Computed values

DFT (r2SCAN) run on orthorhombic Hf0.5Zr0.5O2 film between (001)-oriented tungsten electrodes, with 6.0 extra oxygen atoms per square nanometer, Zr atom (bonded to 7 O at 2.06 to 2.28 Å; bonded to the added O; 2.7 Å into the orthorhombic Hf0.5Zr0.5O2 from the electrode's outer plane that the polarization points towards) at interstitial O (1.9 Å into the orthorhombic Hf0.5Zr0.5O2 from the electrode's outer plane that the polarization points towards) in a stack (remark: one small model of the interface; the stack has a lower, rebuilt form; includes a wider rearrangement of the stack) finished: Bader charge of Zr (ground state) = 2.67 e, gain of electrons on the atom with a core hole (in the bands within about 1 eV of the Fermi level) = 0.68
BEEF-vdW on rescaled rev-vdW-DF2 geometries run on substitutional Ni at a site 1.4 Å below the Mo(100) surface (remark: the same calculation in rev-vdW-DF2 missed its lab check on pure metals; reference state: run without spin, though it may be magnetic) finished: segregation energy (from the like site 4.6 Å deep, negative if this site is favored) = -0.29 eV
DFT (r2SCAN) run on corundum (Al2O3), La replacing Al adjacent to C replacing Al, charge +2, C1 symmetry, local vibrational mode: the highest of 3 finished: share of the mode's kinetic energy (on the defect's C) = 0.75, share of the mode's kinetic energy (on an O 1.29 Å from the defect's C, the higher in share of 2 such) = 0.15, share of the mode's kinetic energy (on an O 1.29 Å from the defect's C, the lower in share of 2 such) = 0.08, angle of the motion from the c axis (for the defect's C) = 89 degrees
PBEsol + Landauer transport run on W substituted on the Sc site at the Al3Sc (L1₂) Σ11 (113)[1-10] symmetric tilt boundary, segregant areal density 1.81 nm^-2 (remark: the same calculation in r2SCAN missed its lab check on pure metals' clean boundaries; may not be converged) finished: specific resistance added to the clean boundary's = -0.15 fΩ m², specific resistance = 1.56 fΩ m², mean electron reflection probability = 47.3 %, Landauer conductance per area = 0.3031 ×10¹⁵ S/m²
rev-vdW-DF2 run on dissociation of adsorbed O2 into 2 adsorbed O on Rh(211) precovered with 1.7 MeCp per nm², A = 1.78 nm² (remark: not checked against measurements; the layer rearranges into a lower form than its reference; it may split as it lands; the layer has a lower arrangement that the search missed) finished: reaction energy (each species adsorbed separately) = -2.33 eV
DFT (r2SCAN) run on wurtzite AlN (space group P63mc), Ga on Al's site next to interstitial H, charge -1, Cs symmetry, local vibrational mode: the 3rd highest of 3 finished: isotope shift of the harmonic wavenumber (D in place of the defect's H) = -372.1 cm-1, harmonic H/D wavenumber ratio (D in place of the defect's H) = 1.368
LAK ΔSCF on r²SCAN geometries run on amorphous In-Zn oxide (In:Zn = 2:1), O atom (of a hydroxyl; neighbours In at 2.08 Å (which has 5 O), In at 2.10 Å (5 O); H at 0.997 Å; 1.0 Å from the defect) at interstitial H (charge +1; as a hydroxyl; nearest metals Zn at 2.5 Å, In at 2.6 Å, In at 2.7 Å, In at 3.1 Å and Zn at 3.1 Å) (remark: a learned potential made the glass; includes a lasting rearrangement of the glass; without the cell's charged background, about 0.2 eV higher per unit of positive charge) finished: core-level O 1s binding-energy shift (relative to its element's mean in the defect-free film) = 1.16 eV
r²SCAN molecular dynamics run on clean m-HfO2(-111), one impact of a neutral 25 eV Br atom, θ = 0°, aim point 0.1 Å from the topmost Hf atom, impact parameters 1.69 Å to O at the top and 0.10 Å to Hf at 0.9 Å below the top, T = 0 K, depth positive below the host's topmost atom and negative above (remark: the total energy wasn't well conserved; one trajectory, not a mean) finished: gain in potential energy (at 53.3 fs) = 3.56 eV, gain in potential energy (at 72.8 fs) = 6.04 eV, gain in potential energy (at 92.2 fs) = 10.68 eV, gain in potential energy (at 113.1 fs) = 14.16 eV, gain in potential energy (at 134.4 fs) = 14.25 eV, gain in potential energy (at 174.4 fs) = 14.86 eV
DFT (r2SCAN) run on cubic Y2O3 (space group Ia-3), Ge on Y's site next to Si on Y's site, charge -2, on the Y site with 6 O at 2.25 to 2.33 Å (remark: such values missed their lab check) finished: initial-state O 1s binding-energy shift from the perfect crystal (one atom 3.6 Å from the defect's centre, the lower in value of 2 sorts there) = -0.92 eV, initial-state O 1s binding-energy shift from the perfect crystal (one atom 3.6 Å from the defect's centre, the higher in value of 2 sorts there) = -0.26 eV, initial-state O 1s binding-energy shift from the perfect crystal (mean over 2 atoms 4.0 Å from the defect's centre) = -0.94 eV, initial-state O 1s binding-energy shift from the perfect crystal (one atom 4.1 Å from the defect's centre) = -1.32 eV, initial-state O 1s binding-energy shift from the perfect crystal (one atom 5.1 Å from the defect's centre) = -1.23 eV
DFT (r2SCAN) run on amorphous multicomponent oxide with In, Ga and Zn cations in a mole ratio of 4:1:1, H atom (of a hydroxyl; nearest O at 0.969 and 2.60 Å; its O has Zn at 2.06 Å (which has 4 O), Zn at 2.18 Å (4 O), In at 2.35 Å (6 O)) at an O vacancy holding two H (charge +2; as one H on metal and a hydroxyl; the missing O was bonded to 3 In and 1 Zn; nearest metals In at 2.1 Å, In at 2.3 Å, Zn at 2.3 Å, In at 2.6 Å and Ga at 3.3 Å) (remark: such values missed their lab check, which had only other elements; a learned potential made the glass) finished: quadrupole coupling C_Q of ²H = 0.300 MHz, field-gradient asymmetry η = 0.02
DFT (PBEsol) run on hydroxylated (101) face of α-cristobalite SiO2 with 4.9 OH nm⁻² present as single silanols, band of the twist of SiH2 bonded to N and O (one mode per cell) at the reacting site after the step O-SiMe3* + SiH2(NEt2)2 → O-SiH2(NEt2)* + SiMe3(NEt2) (earlier: SiMe3(NMe2) binds at O-H and loses NMe2 as HNMe2), simulation cell of 1.6 nm² (remark: not checked against measurements; the product may have lower forms) finished: infrared intensity (per cell, field normal to the surface) = 1.1 km/mol
r²SCAN+rVV10 run on S-covered ZrN(100) at a coverage of 7.2 S atoms/nm², starting from the clean surface, cell area 0.84 nm² (remark: a rebuilt layer, which a real surface needn't reach; the slab may be too thin) finished: mean Bader charge (added S bonded to 3 Zr) = -1.07 e, mean S-Zr bond length (added S bonded to 3 Zr) = 2.577 Å
rev-vdW-DF2 run on AlCl on Al-terminated NiAl(100) finished: zero-point energy change on adsorption = 0.04 eV, net Bader charge on the adsorbate = -0.09 e, work function change on adsorption (one adsorbate per 1.0 nm²) = 0.88 eV, highest harmonic wavenumber of the adsorbate = 513 cm-1
G0W0@ωB97X-D3(BJ)//ωB97X-D3(BJ) run on gaseous GaMe(tBu), name: (tert-butyl)(methyl)gallium (remark: not checked against measurements) finished: binding energy of occupied level 13 (counted from the highest, with levels of like energy grouped) = 21.7 eV, binding energy of occupied level 14 (counted from the highest, with levels of like energy grouped) = 22.2 eV, binding energy of occupied level 15 (counted from the highest, with levels of like energy grouped) = 25.3 eV, binding energy of occupied level 16 (counted from the highest, with levels of like energy grouped) = 25.3 eV, binding energy of occupied level 17 (counted from the highest, with levels of like energy grouped) = 25.6 eV
HSE06 ΔSCF on r²SCAN+rVV10 geometries run on clean (10-10) surface of GaN, N atom (in C4H13N2Si; bonded to 2 C and Si) of reacted SiH(NMe2)3 (split into C4H13N2Si (on Ga and N) and C2H6N (on Ga)), at a coverage of 1.01/nm² (remark: not checked against measurements; other products may be lower) finished: core-level N 1s binding-energy shift (relative to N bonded to 2 C and Si in gaseous SiH(NMe2)3) = -0.11 eV
r²SCAN on HSE06 geometries run on monoclinic ZrO2, Sc replacing Zr adjacent to Ga replacing Zr, charge -1, spin 1/2, about C1 symmetry, nucleus: Zr with 7 O at 2.05 to 2.29 Å, 4.75 Å from the atom with the most spin (remark: this charge is never the stable one; the isotropic part is numerically unsure by about 3 MHz; the isotropic part lacks core polarization; in a test radical the isotropic part was over 25% off the all-electron value) finished: isotropic ⁹¹Zr hyperfine coupling a = -0.59 MHz
PBEsol at r²SCAN's lattice run on C (space group Fd-3m), substitutional N adjacent to substitutional As, q = +1, point group Cs finished: mean distance from N to 2 C neighbours (for the defect's N) = 1.439 Å
optB88-vdW//rev-vdW-DF2 run on the reaction Co(iPr-amd)* + O* → Co* + CH3CH(CH3)NC(CH3)(O)NCH(CH3)CH3* on Co(0001), iPr-amd: N,N'-diisopropylacetamidinate (remark: the same calculation in rev-vdW-DF2 missed its lab check; the path's real top is probably higher; only an estimate, as no saddle converged) finished: activation barrier from the separately adsorbed reactants = 2.03 eV
PBEsol ΔSCF on r²SCAN+rVV10 geometries run on (2×2)-O_hcp/Ru(0001) at θ_O = 0.25, C atom (in C12H9Co2O6; bonded to O and Co, and to 3 Ru of the surface; one of 2 alike) of reacted dicobalt hexacarbonyl tert-butylacetylene (split into C12H9Co2O6 (on O and Ru) and H (on Ru)), at a coverage of 0.57/nm² (remark: its lab check passed, but had no case like this; other products may be lower) finished: core-level C 1s binding energy (from the Fermi level, calibrated to one measured line) = 285.52 eV
hybrid DFT (HSE06) run on an O vacancy with added S near the interface of Al2O3 on cation-terminated In0.5Ga0.5As(001), 0.1 Å into the In0.5Ga0.5As from interface 1, the upper cation-terminated (001) face of In0.5Ga0.5As against Al2O3 (remark: one site in one model; shallow levels aren't counted; includes a wider rearrangement of the stack) finished: stable charge across the gap of In0.5Ga0.5As = 0.00 e
BEEF-vdW on rev-vdW-DF2 geometries run on uncovered (110) surface of SnO2 with the rutile structure, ordered monolayer of the thiol C11H24OS (R-SH → RS* + H*, R = 11-hydroxyundecyl, H* on a surface anion), molecular coverage 4.66 nm⁻², 2 per periodic cell (remark: not checked against measurements; sensitive to the slab's thickness) finished: reaction energy per molecule (from the uncoated surface and the gas, negative if favourable) = -1.59 eV
r²SCAN-D4//ωB97X-D3(BJ) run on reaction of WO(OH)2Cl2 with H2O to form WO(OH)3Cl and HCl in the gas phase (remark: the same calculation in ωB97M-V missed its lab check on transition metals' reaction enthalpies) finished: reaction enthalpy at 298 K = 12.5 kJ/mol
r²SCAN on HSE06 geometries run on Si, vanadium interstitial defect adjacent to substitutional Au, charge -1, spin 3/2, about C3v symmetry, nucleus: Si with 4 Si at 2.32 to 2.36 Å, 4.81 Å from the atom with the most spin, mean of 3 alike (remark: sensitive to the k-mesh) finished: net spin on the atom (in its Voronoi cell) = 0.018 electrons
DFT (r2SCAN) run on amorphous Ga-Zn oxide (Ga:Zn = 1:5), Zn atom (with a share of the trapped electrons; neighbours O at 1.99, 2.15 and 2.15 Å; nearest metal Zn at 2.42 Å; 1.63 Å from the defect) at an O vacancy (charge 0; the missing O was bonded to 1 Ga and 2 Zn; nearest metals Zn at 1.6 Å, Zn at 1.6 Å, Ga at 2.4 Å, Zn at 2.7 Å and Zn at 2.8 Å) (remark: not checked against measurements; a learned potential made the glass; with the core hole its sign may differ) finished: initial-state Zn 1s binding-energy shift (relative to its element's mean in the defect-free film) = 0.57 eV, initial-state Zn 1s binding-energy shift (relative to the same atom without the defect) = 0.44 eV